Computed values

## HfNbZr₂Ti₄As₄ [Amm2, #38]
HSE06 hybrid DFT results
remark: doubtful: it includes the strain energy of another functional's geometry
heat of formation: -1.02 eV/atom

## Rb₂KAu₃Bi₂ [R-3m, #166]
DFT-LDA results
remark: doubtful: it includes the strain energy of another functional's geometry
heat of formation: -0.33 eV/atom